DFT (r2SCAN) gives hexagonal HfRe3CoIr3 (space group P-6m2) a density of 19.44 g/cc, a decomposition energy (negative if stable) of 403 meV per atom, an atomization energy per atom of 6.95 eV/atom and a D(EF) of 0.78 per eV per atom.
HSE06 + SOC gives the In0.125Ga0.875As0.8125P0.1875/In0.4375Al0.5625As0.1875P0.8125 heterojunction, pseudomorphic on GaAs(001) an Ec(second layer) - Ec(first layer) of 0.197 eV, an Ev(first layer) - Ev(second layer) of 0.607 eV, a calculated band gap of the first layer of 1.30 eV and a calculated band gap of the second layer of 2.11 eV.